Simulation summary

formula & symmetry & case & functional & remark & result \\
\hline
Cu₄P₈Si & I4₁/a, #88 & V_{P} defect, on the 16f position with (x, y, z) = (0.15, 0.48, 0.1) & r2SCAN with HSE06 band edges & further charges may be stable & charge-state transition level (0/-) referenced to the VBM 0.30 eV; charge-state transition level (0/-) under the CBM 1.62 eV; charge-state transition level (-/2-) referenced to the VBM 1.35 eV; charge-state transition level (-/2-) under the CBM 0.57 eV; charge-state transition level (2-/3-) referenced to the VBM 1.70 eV; charge-state transition level (2-/3-) under the CBM 0.22 eV \\
CsTmZnSe3 & Cmcm & Tm on Zn's site & DD-RSH-CAM & further charges may be stable; 4f levels left out & charge-state transition level (+/0) referenced to the VBM 3.03 eV; charge-state transition level (+/0) under the CBM 0.63 eV; charge-state transition level (0/-) referenced to the VBM 3.61 eV; charge-state transition level (0/-) under the CBM 0.05 eV \\
O₅SSn₂ & P4̄2₁c, #114 & Sb_{Sn} defect, Wyckoff 8e, x = 0.01, y = 0.16, z = 0.13 & r2SCAN with HSE06 band edges & further charges may be stable & charge-state transition level (+/-) referenced to the VBM 3.07 eV; charge-state transition level (+/-) under the CBM 1.52 eV \\
SSeW & P6̄m2, #187 & S_{W} defect, Wyckoff 1d, x = 1/3, y = 2/3, z = 0.5 & r2SCAN+rVV10 with HSE06 band edges & further charges may be stable & charge-state transition level (0/-) referenced to the VBM 0.99 eV; charge-state transition level (0/-) under the CBM 0.18 eV \\